Relaxed structures from a DFT study of interstitial H in amorphous In-Sn-Zn oxide (In:Sn:Zn = 4:1:1)

They can include metastable forms and reference structures, such as a clean host or a free molecule. Learned potentials proposed many of the starting structures, and made any amorphous part.

A periodic cell (HIn40O90Sn10Zn10, charge +1), relaxed in r2SCAN:
151
Lattice="12.4089 0 0 0 12.4089 0 0 0 12.4089" pbc="T T T"
O 5.367 10.559 0.081
In 11.331 1.246 0.188
O 1.684 2.274 0.416
O 8.222 5.849 0.421
In 9.755 4.367 0.521
In 4.97 0.308 0.699
O 7.216 0.466 0.744
In 5.44 8.305 0.702
In 0.879 10.852 0.802
O 11.478 3.229 1.042
In 3.345 3.57 1.01
O 1.712 4.933 1.072
Sn 2.271 8.024 1.27
Zn 8.695 7.659 1.36
O 2.815 11.669 1.355
O 10.1 10.274 1.537
In 7.381 10.949 1.65
O 12.4 0.147 1.738
O 6.375 3.447 1.69
O 5.704 6.49 1.742
O 10.692 7.159 1.678
O 4.044 1.814 1.916
In 8.087 1.982 1.896
O 10.031 1.195 1.98
O 7.25 8.868 2.014
O 3.924 8.922 2.072
O 0.792 9.179 2.09
In 1.956 0.999 2.15
In 7.243 5.225 2.37
O 5.533 11.815 2.583
Zn 10.629 11.892 2.62
O 9.173 4.028 2.698
In 11.209 8.888 2.9
O 3.618 4.327 3.046
O 2.309 6.832 3.003
In 11.434 2.563 3.069
In 3.7 10.799 3.091
In 1.506 4.743 3.224
O 8.419 6.661 3.224
In 4.402 6.331 3.3
O 1.224 2.5 3.489
In 5.266 2.958 3.47
O 8.124 11.553 3.568
In 10.245 5.821 3.75
O 7.238 1.88 3.84
O 11.87 4.477 3.864
O 11.389 10.774 4.032
O 2.162 12.21 4.003
O 5.983 4.945 4.134
In 7.395 8.241 4.134
O 11.785 7.248 4.258
O 9.612 8.654 4.312
O 2.52 9.374 4.405
In 6.328 12.329 4.557
O 10.502 1.756 4.72
O 5.319 7.65 4.717
Zn 2.384 1.576 4.848
O 4.423 1.641 4.82
In 1.396 7.559 4.876
O 4.826 10.819 4.934
In 9.262 10.545 4.997
In 0.901 10.809 5.014
In 8.671 2.882 5.136
O 1.562 5.43 5.3
Sn 4.136 9.086 5.649
O 9.818 4.652 5.653
O 7.417 9.603 5.695
Zn 10.906 8.138 5.969
In 12.108 4.664 6.141
O 0.292 9.008 6.095
O 6.782 3.238 6.162
In 6.248 5.414 6.159
O 8.004 6.621 6.232
O 0.366 0.007 6.344
O 9.624 11.975 6.377
O 2.946 7.625 6.523
Sn 11.035 1.059 6.551
O 6.454 0.41 6.708
In 4.722 2.375 6.718
O 2.515 1.94 6.787
O 2.455 10.648 6.803
O 4.398 4.551 6.962
Zn 2.76 5.679 6.982
O 9.401 2.222 7.123
O 11.152 6.449 7.132
O 12.086 2.738 7.201
O 9.747 9.127 7.27
O 5.178 9.27 7.323
In 7.434 8.333 7.431
Sn 2.114 0.024 7.524
Sn 9.325 5.601 7.501
Zn 1.418 9.175 7.653
In 7.467 2.013 7.896
O 1.108 4.946 7.864
In 5.623 11.237 7.918
O 5.908 6.772 7.983
O 4.022 0.23 8.198
O 7.807 4.397 8.177
In 9.267 11.038 8.18
In 1.454 2.969 8.439
O 10.73 0.346 8.564
O 5.555 2.676 8.68
O 7.438 10.123 8.668
O 10.447 4.518 8.9
In 4.258 8.014 8.862
O 1.05 0.724 9.05
In 5.313 4.888 8.991
O 8.806 7.082 8.968
Zn 10.355 8.369 8.963
O 2.117 8.16 9.146
H 7.747 4.574 9.153
O 0.585 10.339 9.241
In 10.297 2.465 9.294
In 12.159 5.561 9.437
O 3.684 6.044 9.417
O 8.424 1.699 9.711
O 3.03 2.486 9.758
O 4.586 9.892 9.771
O 10.296 10.217 9.824
O 6.243 12.284 9.767
Sn 4.712 1.241 9.901
Sn 11.87 11.863 9.928
O 11.793 7.555 10.012
O 6.843 5.016 10.429
O 1.195 4.564 10.573
Sn 0.972 8.857 10.588
O 11.818 2.152 10.717
In 6.513 10.214 10.674
In 7.909 6.789 10.882
In 1.834 1.315 11.033
O 6.414 8.134 11.228
O 3.639 0.168 11.274
Zn 7.631 1.006 11.293
In 2.809 5.735 11.289
Zn 3.699 10.597 11.36
O 5.701 1.871 11.545
O 0.634 12.109 11.536
O 10.425 12.167 11.454
O 11.094 5.39 11.673
O 4.341 4.369 11.841
O 9.476 8.126 11.818
Sn 9.937 10.223 11.897
In 6.396 3.785 12.012
O 11.867 9.444 11.969
O 2.185 9.629 12
O 8.042 10.646 11.99
O 0.975 7.275 12.112
Sn 11.337 7.3 12.178
O 8.427 2.892 12.336
Zn 0.417 4.039 12.293
O 3.614 7.279 12.398

A periodic cell (HIn40O90Sn10Zn10, charge +1), relaxed in HSE06:
151
Lattice="12.4089 0 0 0 12.4089 0 0 0 12.4089" pbc="T T T"
O 3.6 7.245 0.02
O 5.389 10.579 0.086
In 11.329 1.27 0.171
O 1.662 2.282 0.404
O 8.238 5.887 0.441
In 9.74 4.381 0.528
In 4.925 0.352 0.683
O 7.171 0.502 0.743
In 5.423 8.3 0.707
In 0.902 10.841 0.75
O 11.449 3.227 1.046
In 3.259 3.612 1.058
O 1.633 4.926 1.235
Sn 2.255 7.998 1.287
O 2.801 11.69 1.336
Zn 8.711 7.691 1.37
O 10.136 10.264 1.523
In 7.284 10.976 1.615
O 0.001 0.138 1.663
O 6.396 3.476 1.694
O 10.689 7.197 1.671
O 5.711 6.519 1.775
O 4.012 1.855 1.899
In 8.091 1.984 1.887
O 10.035 1.2 1.977
O 3.9 8.939 2.036
O 7.246 8.899 2.009
In 1.927 1.002 2.128
O 0.799 9.189 2.064
In 7.259 5.254 2.367
O 5.471 11.868 2.559
Zn 10.692 11.885 2.558
O 9.198 4.081 2.68
In 11.228 8.891 2.902
O 2.33 6.846 3.043
In 11.408 2.587 3.08
O 3.609 4.334 3.099
In 3.673 10.797 3.059
In 1.494 4.735 3.323
In 4.402 6.323 3.307
O 8.418 6.681 3.258
In 5.267 2.972 3.426
O 1.207 2.479 3.491
O 8.019 11.548 3.55
O 7.25 1.908 3.834
In 10.23 5.809 3.789
O 11.854 4.462 3.933
O 11.409 10.784 4.007
O 2.156 12.195 3.974
O 5.995 4.942 4.115
In 7.384 8.285 4.098
O 11.775 7.242 4.245
O 9.624 8.698 4.306
O 2.511 9.369 4.403
In 6.263 12.363 4.534
O 10.485 1.741 4.72
O 5.322 7.647 4.714
Zn 2.405 1.543 4.823
O 4.462 1.659 4.799
In 1.384 7.562 4.891
In 9.229 10.591 4.917
O 4.831 10.787 4.866
In 0.899 10.804 5.009
In 8.665 2.857 5.167
O 1.531 5.446 5.361
Sn 4.131 9.089 5.624
O 9.78 4.617 5.676
O 7.442 9.58 5.691
Zn 10.887 8.142 5.967
In 6.259 5.465 6.1
O 0.284 9 6.088
O 6.804 3.268 6.196
In 12.083 4.664 6.185
O 0.382 0.01 6.326
O 8.031 6.589 6.274
O 9.687 11.903 6.37
Sn 11.039 1.03 6.535
O 2.954 7.633 6.52
O 6.433 0.412 6.7
In 4.758 2.446 6.668
O 2.572 1.891 6.763
O 2.438 10.64 6.777
O 4.435 4.594 6.931
Zn 2.749 5.692 7.038
O 9.389 2.156 7.129
O 12.096 2.709 7.138
O 11.127 6.418 7.103
O 9.727 9.052 7.323
O 5.141 9.317 7.298
In 7.488 8.333 7.418
Sn 9.327 5.571 7.529
Sn 2.125 12.404 7.516
Zn 1.418 9.168 7.652
In 7.452 1.988 7.909
O 1.104 4.89 7.929
O 5.94 6.825 7.949
In 5.641 11.242 7.934
In 9.299 10.98 8.159
O 3.994 0.152 8.251
In 1.455 2.891 8.348
O 7.819 4.375 8.251
O 10.746 0.317 8.557
O 5.527 2.666 8.648
O 7.446 10.124 8.66
In 4.27 8.037 8.811
O 10.486 4.465 8.881
In 5.418 4.923 8.92
O 1.048 0.707 9.013
O 8.826 7.019 9.018
Zn 10.352 8.327 9.025
H 7.809 4.527 9.222
O 2.145 8.156 9.153
O 0.573 10.297 9.234
In 10.292 2.416 9.291
O 3.765 6.045 9.368
In 12.161 5.49 9.528
O 8.417 1.705 9.713
O 2.991 2.473 9.724
O 4.635 9.858 9.79
O 10.298 10.214 9.829
O 6.232 12.295 9.77
Sn 4.682 1.241 9.876
Sn 11.88 11.828 9.917
O 11.827 7.514 10.023
O 6.805 5.033 10.476
Sn 0.986 8.834 10.589
O 11.818 2.152 10.7
O 1.23 4.644 10.693
In 6.537 10.207 10.685
In 7.91 6.784 10.913
In 1.811 1.336 11.018
In 2.9 5.749 11.219
O 3.631 0.19 11.27
Zn 7.575 0.994 11.271
O 6.455 8.151 11.286
Zn 3.717 10.61 11.345
O 5.674 1.886 11.506
O 0.679 12.087 11.477
O 10.475 12.157 11.456
O 11.071 5.413 11.692
O 9.494 8.15 11.803
O 4.307 4.365 11.918
O 11.877 9.453 11.936
Sn 9.946 10.234 11.902
In 6.353 3.775 12.024
O 2.206 9.616 11.969
O 8.061 10.696 11.984
O 0.96 7.297 12.154
Sn 11.34 7.322 12.188
O 8.407 2.92 12.351
Zn 0.417 4.096 12.376

A periodic cell (HIn40O90Sn10Zn10, charge +1), relaxed in r2SCAN:
151
Lattice="12.4089 0 0 0 12.4089 0 0 0 12.4089" pbc="T T T"
O 5.416 10.579 0.07
In 11.38 1.269 0.166
O 1.697 2.252 0.436
O 8.223 5.835 0.419
In 9.765 4.368 0.498
In 5.043 0.315 0.739
In 5.474 8.256 0.707
O 7.262 0.466 0.789
In 0.908 10.813 0.791
O 11.498 3.251 1.028
In 3.343 3.561 1.098
O 1.695 4.906 1.184
Sn 2.297 7.941 1.25
Zn 8.712 7.619 1.33
O 2.845 11.656 1.343
O 10.142 10.23 1.498
O 10.72 7.132 1.64
In 7.456 10.918 1.618
O 0.01 0.108 1.705
O 6.386 3.422 1.739
O 5.729 6.45 1.775
O 10.079 1.214 1.972
O 4.062 1.774 1.962
In 8.12 1.981 1.958
O 7.28 8.844 2.002
O 3.94 8.886 2.038
O 0.83 9.123 2.048
In 1.953 0.968 2.178
In 7.273 5.186 2.423
O 5.634 11.735 2.613
Zn 10.606 11.868 2.572
O 9.229 4.021 2.657
In 11.263 8.85 2.859
O 2.35 6.808 3.036
In 11.404 2.587 3.074
O 3.643 4.284 3.125
In 3.725 10.777 3.057
O 8.468 6.654 3.186
In 1.51 4.721 3.319
In 4.417 6.261 3.307
O 1.189 2.491 3.484
In 5.306 2.875 3.545
O 8.359 11.559 3.456
In 10.252 5.786 3.77
O 7.268 1.819 3.888
O 11.862 4.45 3.977
O 11.455 10.759 3.984
O 2.185 12.225 4.019
O 6.074 4.877 4.231
O 11.821 7.22 4.217
In 7.52 8.245 4.15
O 9.686 8.65 4.298
O 2.491 9.363 4.387
In 6.545 11.957 4.611
O 10.52 1.792 4.772
O 5.314 7.588 4.773
Zn 2.332 1.629 4.878
In 1.396 7.537 4.896
O 4.785 10.763 4.887
O 4.292 1.785 4.95
In 9.43 10.556 4.978
In 0.925 10.82 5.02
In 8.65 2.787 5.224
O 1.553 5.423 5.385
O 7.426 9.819 5.518
O 9.654 4.646 5.629
Sn 4.084 9.079 5.643
Zn 10.914 8.128 5.94
In 6.102 5.906 6.085
O 7.986 6.974 6.055
O 0.293 9.009 6.11
In 12.068 4.686 6.213
O 0.375 0.061 6.323
O 6.766 2.766 6.324
O 9.668 11.99 6.362
O 2.928 7.636 6.534
Sn 11.033 1.078 6.593
O 6.636 0.001 6.688
In 4.55 2.56 6.815
O 2.458 10.705 6.821
O 2.37 2.077 6.857
H 7.015 3.618 6.858
O 4.452 4.707 6.919
O 11.026 6.449 7.047
Zn 2.73 5.705 7.144
O 9.298 2.137 7.205
O 9.734 9.199 7.221
O 5.164 9.303 7.277
O 11.958 2.777 7.358
Sn 9.151 5.676 7.418
In 7.461 8.537 7.385
Sn 2.102 0.111 7.504
O 7.362 4.771 7.537
Zn 1.445 9.197 7.659
O 1.007 4.981 7.946
In 7.386 1.47 8.006
O 5.963 7.01 8.035
In 5.465 11.217 7.968
O 4.016 0.374 8.135
In 9.285 11.079 8.186
O 10.753 0.316 8.57
In 1.339 3.005 8.619
O 5.595 2.704 8.681
O 7.458 10.181 8.708
O 10.22 4.582 8.869
In 5.608 4.97 8.877
O 8.785 7.146 8.906
In 4.311 8.041 8.902
Zn 10.365 8.376 8.911
O 1.061 0.714 9.086
O 2.191 8.156 9.143
In 10.245 2.506 9.243
O 0.614 10.305 9.241
O 3.806 5.982 9.329
In 11.998 5.499 9.521
O 6.253 12.403 9.604
O 8.468 1.604 9.759
O 3.019 2.508 9.819
O 4.622 9.964 9.756
O 10.326 10.207 9.804
Sn 4.734 1.335 9.922
Sn 11.908 11.839 9.92
O 11.805 7.552 9.97
O 6.902 5.014 10.464
O 1.186 4.552 10.582
Sn 1.011 8.816 10.576
O 11.788 2.224 10.672
In 6.556 10.218 10.678
In 7.938 6.773 10.838
In 1.911 1.253 11.08
In 2.904 5.668 11.172
O 6.434 8.137 11.228
O 3.724 0.168 11.272
Zn 7.728 1.106 11.41
Zn 3.731 10.602 11.403
O 0.679 12.081 11.526
O 10.49 12.155 11.458
O 5.757 1.876 11.576
O 11.066 5.406 11.606
O 9.488 8.12 11.786
O 4.333 4.324 11.918
O 11.903 9.422 11.943
Sn 9.976 10.21 11.866
In 6.402 3.824 12.046
O 2.226 9.594 11.984
O 8.09 10.678 11.962
O 0.991 7.235 12.083
Sn 11.354 7.307 12.153
Zn 0.487 4.028 12.333
O 8.431 2.88 12.368
O 3.64 7.209 12.364

A periodic cell (HIn40O90Sn10Zn10, charge +1), relaxed in HSE06:
151
Lattice="12.4089 0 0 0 12.4089 0 0 0 12.4089" pbc="T T T"
In 11.371 1.295 0.146
O 5.45 10.613 0.074
O 1.682 2.258 0.417
O 8.234 5.858 0.443
In 9.753 4.379 0.517
In 5.014 0.368 0.711
In 5.467 8.224 0.735
In 0.93 10.808 0.743
O 7.232 0.497 0.781
O 11.473 3.245 1.035
In 3.279 3.593 1.125
O 1.636 4.894 1.288
Zn 8.726 7.644 1.346
Sn 2.29 7.938 1.267
O 2.829 11.675 1.322
O 10.187 10.23 1.5
O 0.028 0.114 1.633
O 10.719 7.176 1.631
In 7.34 10.934 1.593
O 6.4 3.447 1.747
O 5.729 6.451 1.818
O 4.036 1.814 1.941
O 10.083 1.21 1.979
In 8.123 1.976 1.955
O 3.927 8.913 2.003
O 7.273 8.859 2.021
O 0.839 9.141 2.027
In 1.939 0.975 2.153
In 7.287 5.202 2.441
Zn 10.706 11.867 2.51
O 5.555 11.818 2.587
O 9.24 4.049 2.656
In 11.278 8.855 2.865
In 3.7 10.783 3.028
In 11.392 2.595 3.084
O 2.369 6.821 3.056
O 3.63 4.289 3.158
O 8.479 6.664 3.214
In 4.415 6.246 3.335
In 1.495 4.714 3.378
O 1.183 2.475 3.482
In 5.301 2.9 3.511
O 8.203 11.551 3.455
In 10.241 5.771 3.82
O 7.269 1.852 3.881
O 11.847 4.43 4.024
O 11.462 10.774 3.968
O 2.182 12.214 3.986
O 6.074 4.879 4.238
O 11.812 7.214 4.195
In 7.534 8.257 4.158
O 9.697 8.695 4.301
O 2.486 9.366 4.38
In 6.445 12.061 4.579
O 10.509 1.763 4.767
O 5.314 7.577 4.781
O 4.814 10.712 4.814
Zn 2.364 1.595 4.853
O 4.343 1.783 4.932
In 1.38 7.545 4.891
In 9.366 10.61 4.887
In 0.922 10.822 5.013
In 8.658 2.758 5.241
O 1.524 5.433 5.409
O 9.619 4.612 5.641
Sn 4.081 9.07 5.613
O 7.454 9.756 5.575
Zn 10.895 8.15 5.945
In 6.132 5.915 6.082
O 8.018 6.94 6.074
O 0.287 9.007 6.088
In 12.059 4.676 6.245
O 0.39 0.068 6.306
O 6.798 2.772 6.351
O 9.738 11.906 6.361
O 2.916 7.636 6.506
Sn 11.037 1.041 6.578
O 6.605 0.013 6.661
O 2.427 2.029 6.833
In 4.58 2.61 6.77
O 2.427 10.705 6.784
H 7.042 3.619 6.882
O 4.467 4.733 6.907
O 11.014 6.42 6.993
Zn 2.723 5.713 7.131
O 9.304 2.066 7.198
O 11.971 2.744 7.306
O 9.738 9.119 7.298
O 5.089 9.337 7.271
Sn 9.164 5.662 7.427
In 7.507 8.518 7.389
Sn 2.107 0.083 7.503
O 7.369 4.776 7.562
Zn 1.435 9.198 7.646
In 7.372 1.452 8.018
O 1.016 4.928 7.981
O 5.979 7.046 8.01
In 5.5 11.208 7.98
O 3.986 0.288 8.191
In 9.324 11.014 8.168
In 1.347 2.938 8.536
O 10.756 0.287 8.569
O 5.55 2.708 8.651
O 7.467 10.176 8.712
O 10.28 4.551 8.835
In 5.633 4.993 8.865
In 4.311 8.064 8.864
O 8.799 7.077 8.955
Zn 10.356 8.337 8.993
O 1.051 0.705 9.055
O 2.206 8.172 9.14
In 10.252 2.48 9.222
O 0.592 10.277 9.233
O 3.853 6.012 9.331
O 6.27 0.044 9.558
In 12.023 5.45 9.583
O 8.455 1.673 9.754
O 2.985 2.495 9.788
O 4.691 9.937 9.784
O 10.323 10.207 9.828
Sn 4.713 1.333 9.888
Sn 11.908 11.814 9.916
O 11.838 7.514 9.986
O 6.85 5.033 10.505
Sn 1.02 8.806 10.574
O 11.78 2.233 10.658
O 1.213 4.619 10.664
In 6.596 10.172 10.703
In 7.946 6.752 10.876
In 1.901 1.262 11.066
In 2.95 5.681 11.15
O 3.725 0.188 11.262
O 6.478 8.13 11.305
Zn 7.702 1.151 11.397
Zn 3.762 10.612 11.401
O 5.734 1.896 11.538
O 0.715 12.063 11.474
O 10.528 12.149 11.468
O 11.047 5.422 11.634
O 9.51 8.135 11.771
O 11.914 9.432 11.919
Sn 9.988 10.218 11.886
O 4.302 4.324 11.966
O 2.247 9.59 11.95
O 8.107 10.692 11.98
In 6.362 3.821 12.064
O 0.985 7.263 12.119
Sn 11.361 7.322 12.161
O 8.413 2.904 12.392
Zn 0.479 4.058 12.379
O 3.629 7.181 12.405

A periodic cell (HIn40O90Sn10Zn10, charge +1), relaxed in r2SCAN:
151
Lattice="12.4089 0 0 0 12.4089 0 0 0 12.4089" pbc="T T T"
O 5.366 10.573 0.028
In 11.461 1.254 0.292
O 8.286 5.858 0.309
O 1.706 2.247 0.482
In 9.831 4.408 0.462
In 5.026 0.203 0.764
O 7.259 0.459 0.817
In 5.426 8.36 0.759
In 0.905 10.861 0.813
In 3.373 3.556 0.95
O 1.733 4.932 0.973
O 11.54 3.336 1.128
Zn 8.67 7.681 1.244
Sn 2.232 8.002 1.177
O 9.944 10.374 1.441
O 2.855 11.692 1.403
O 6.533 3.388 1.526
O 10.665 7.264 1.559
O 5.664 6.486 1.678
In 7.637 10.961 1.689
O 0.013 0.099 1.809
O 4.124 1.782 1.866
In 8.169 1.998 1.858
O 10.092 1.245 1.978
O 7.27 8.913 1.969
O 3.832 8.964 1.99
O 0.732 9.15 2.025
In 1.97 1.003 2.22
In 7.247 5.245 2.204
O 9.165 3.99 2.586
O 5.684 11.632 2.646
Zn 10.488 11.915 2.739
O 2.27 6.827 2.913
In 11.15 8.895 2.865
O 3.628 4.298 2.95
In 11.391 2.633 3.12
In 1.497 4.747 3.123
O 8.408 6.675 3.094
In 3.704 10.801 3.119
In 4.381 6.277 3.249
In 5.31 2.84 3.384
O 1.168 2.566 3.483
O 8.497 11.617 3.568
O 7.225 1.778 3.756
In 10.115 5.813 3.848
O 11.787 4.524 4.004
O 6.026 4.836 3.955
In 7.385 8.256 4.113
O 11.4 10.746 4.051
O 2.125 12.268 4.062
O 11.73 7.234 4.232
O 9.562 8.686 4.266
O 2.446 9.405 4.375
O 5.184 7.788 4.469
In 6.567 11.93 4.623
O 4.214 1.846 4.801
O 10.493 1.777 4.774
In 1.373 7.573 4.786
Zn 2.26 1.665 4.907
O 4.705 10.874 5.006
In 8.592 2.761 5.068
In 0.874 10.84 5.069
O 1.711 5.456 5.203
In 9.456 10.53 5.216
O 9.107 4.793 5.549
O 7.364 9.956 5.464
Sn 4.087 9.075 5.591
In 6.589 5.208 5.889
O 7.521 7.077 5.93
Zn 10.903 8.012 5.952
O 6.677 3.01 6.102
In 12.354 4.69 6.104
O 0.269 8.94 6.109
O 0.312 0.074 6.403
O 2.912 7.67 6.508
O 9.691 12.037 6.596
O 6.567 0.153 6.7
Sn 11.007 1.231 6.694
In 4.598 2.562 6.652
O 2.389 10.683 6.803
O 2.468 2.033 6.866
O 4.576 4.73 6.904
Zn 2.863 5.746 7.004
O 11.074 6.168 6.996
O 9.274 2.374 7.095
O 12.176 2.851 7.105
O 9.687 9.059 7.098
In 7.521 8.672 7.245
O 5.19 9.188 7.254
Sn 2.068 0.078 7.525
Sn 9.315 5.354 7.622
Zn 1.476 9.11 7.613
In 7.385 1.805 7.748
O 7.362 5.009 7.835
O 1.174 5.052 7.865
In 5.498 11.18 7.924
O 3.97 0.218 8.192
H 6.828 6.582 8.326
In 1.417 3.062 8.547
In 9.041 11.638 8.537
O 5.572 2.585 8.612
O 10.83 0.669 8.72
O 7.469 10.246 8.656
O 6.484 7.395 8.764
In 5.472 4.728 8.93
In 4.317 8.034 8.895
Zn 10.314 8.523 8.867
O 10.363 4.284 9.004
O 9.162 6.898 9.005
O 1.074 0.797 9.104
O 2.183 8.141 9.152
O 0.658 10.382 9.211
O 3.893 6.021 9.28
In 12.037 5.559 9.443
O 8.373 1.125 9.527
O 4.585 9.899 9.732
O 10.306 10.381 9.693
O 3.065 2.516 9.796
O 6.12 12.192 9.761
Sn 4.685 1.213 9.891
O 11.806 7.636 9.89
Sn 11.941 11.895 9.894
In 10.016 2.418 9.978
O 6.878 4.965 10.411
O 1.226 4.584 10.464
Sn 0.993 8.876 10.541
In 6.508 10.109 10.645
In 7.878 6.787 10.704
O 11.891 2.359 10.942
In 1.879 1.329 11.082
Zn 7.515 0.565 11.24
In 2.907 5.705 11.154
O 3.644 0.176 11.306
Zn 3.702 10.616 11.339
O 6.545 8.172 11.423
O 10.485 12.287 11.41
O 5.807 1.77 11.483
O 11.14 5.465 11.577
O 0.651 12.142 11.556
O 9.449 8.256 11.687
O 8.07 10.94 11.727
O 4.379 4.298 11.758
Sn 9.942 10.324 11.796
O 8.785 2.857 11.886
In 6.471 3.677 11.882
O 11.854 9.535 11.888
O 0.932 7.322 12.037
O 2.182 9.662 11.968
Sn 11.293 7.401 12.071
Zn 0.424 4.023 12.206
O 3.599 7.288 12.286

A periodic cell (HIn40O90Sn10Zn10, charge +1), relaxed in HSE06:
151
Lattice="12.4089 0 0 0 12.4089 0 0 0 12.4089" pbc="T T T"
O 5.392 10.614 0.061
In 11.196 1.401 0.202
O 8.282 5.816 0.302
In 9.801 4.359 0.422
O 1.684 2.271 0.482
In 0.893 10.853 0.732
In 4.983 0.267 0.771
O 7.208 0.526 0.783
In 5.425 8.338 0.768
O 11.521 3.335 1.136
In 3.201 3.615 1.071
O 1.587 4.955 1.202
Zn 8.689 7.688 1.245
Sn 2.232 8.003 1.211
O 9.991 10.331 1.435
O 2.817 11.71 1.385
O 6.582 3.404 1.516
O 12.36 0.131 1.599
O 10.672 7.28 1.55
In 7.533 10.977 1.626
O 5.692 6.454 1.684
O 4.108 1.856 1.856
O 10.058 1.254 2.037
In 8.129 1.945 1.965
O 7.267 8.916 1.975
O 3.842 8.977 1.974
O 0.739 9.176 1.999
In 1.861 0.989 2.166
In 7.298 5.244 2.242
O 9.164 3.992 2.552
O 5.628 11.694 2.624
Zn 10.603 11.885 2.576
In 11.164 8.887 2.851
O 3.613 4.338 3.042
O 2.304 6.865 2.975
In 11.376 2.65 3.123
O 8.442 6.69 3.118
In 3.67 10.808 3.082
In 1.462 4.772 3.266
In 4.4 6.299 3.258
In 5.287 2.878 3.366
O 1.146 2.551 3.483
O 8.379 11.644 3.493
O 7.193 1.833 3.817
In 10.122 5.811 3.892
O 6.054 4.837 3.966
O 11.406 10.768 3.994
O 2.087 12.259 4
O 11.748 4.499 4.085
In 7.385 8.272 4.11
O 11.726 7.241 4.205
O 9.579 8.725 4.285
O 2.429 9.416 4.365
O 5.174 7.823 4.457
In 6.501 11.925 4.61
O 4.252 1.849 4.792
O 10.477 1.794 4.78
In 1.356 7.591 4.803
Zn 2.299 1.634 4.853
O 4.678 10.861 4.948
In 0.866 10.826 5.042
In 8.594 2.744 5.143
In 9.412 10.616 5.07
O 1.642 5.475 5.285
O 7.366 9.977 5.439
O 9.057 4.789 5.583
Sn 4.064 9.091 5.584
In 6.653 5.215 5.883
O 7.483 7.117 5.921
Zn 10.864 8.082 5.936
O 0.258 8.951 6.092
O 6.719 3.027 6.183
In 12.312 4.678 6.181
O 0.34 0.053 6.35
O 2.894 7.676 6.489
Sn 11.026 1.168 6.648
In 4.627 2.586 6.621
O 9.715 11.986 6.551
O 6.521 0.145 6.69
O 2.508 1.98 6.824
O 2.408 10.657 6.778
O 4.582 4.734 6.887
O 11.027 6.184 6.929
Zn 2.852 5.752 7.034
O 9.291 2.287 7.131
O 12.174 2.792 7.08
In 7.52 8.728 7.22
O 9.655 9.03 7.171
O 5.161 9.227 7.249
Sn 2.108 0.044 7.476
Zn 1.48 9.092 7.615
Sn 9.333 5.378 7.661
In 7.377 1.731 7.779
O 1.162 4.967 7.938
O 7.378 5.082 7.857
In 5.505 11.196 7.987
O 3.957 0.181 8.247
H 6.851 6.648 8.337
In 1.408 2.944 8.476
In 9.101 11.56 8.497
O 5.545 2.575 8.582
O 10.884 0.563 8.668
O 7.45 10.288 8.666
O 6.54 7.471 8.769
In 5.516 4.716 8.868
In 4.373 8.078 8.911
Zn 10.324 8.468 8.912
O 1.099 0.723 9.024
O 10.433 4.256 8.95
O 9.204 6.82 9.104
O 0.602 10.246 9.149
O 2.239 8.111 9.181
O 3.982 6.051 9.267
O 8.44 1.057 9.484
In 12.064 5.499 9.545
O 10.299 10.334 9.712
In 10.154 2.337 9.814
O 3.006 2.5 9.78
O 4.624 9.923 9.775
O 6.111 12.249 9.808
Sn 4.653 1.249 9.902
O 11.845 7.577 9.913
Sn 12.006 11.818 9.865
O 6.786 4.98 10.47
Sn 1.02 8.841 10.549
O 1.246 4.668 10.6
In 7.857 6.785 10.731
In 6.532 10.167 10.694
O 12.06 2.246 10.82
In 1.792 1.352 11.081
In 2.901 5.813 11.075
Zn 7.513 0.713 11.214
O 3.666 0.26 11.363
O 5.841 1.927 11.394
O 6.559 8.204 11.446
Zn 3.701 10.677 11.374
O 0.87 11.952 11.376
O 10.632 12.194 11.403
O 11.122 5.457 11.604
O 9.464 8.239 11.697
O 9.314 2.584 11.812
Sn 9.964 10.295 11.801
O 8.106 10.947 11.797
O 4.149 4.336 11.855
O 11.869 9.492 11.862
In 6.132 3.857 11.983
O 2.224 9.607 11.964
O 0.944 7.314 12.073
Sn 11.309 7.388 12.079
Zn 0.44 4.078 12.303
O 3.603 7.248 12.355
